Computed values

α-cristobalite SiO2(101) with 4.9 single silanols per nm², reaction O-AlMe(OiPr)* + H2O → O-AlMe(OH)* + iPrOH (co-reactant's ligand exchange; following O-H* + AlMe2(OiPr) → O-AlMe(OiPr)* + CH4; the grafted Al is bonded to one O and one OH of the surface), 1.63 nm² cell
functional: HSE06-D3(BJ)//r2SCAN+rVV10
remark: not checked against measurements; includes a rearrangement of the surface
adsorption energy before reaction (negative if bound): -0.97 eV